Simulation summary

ordered Sn0.125Ge0.125Si0.75 [R3m, no. 160] (at 3 GPa) was studied in GW (G₀W₀@PBE), where its theoretical minimum direct energy gap equals 0.539 eV.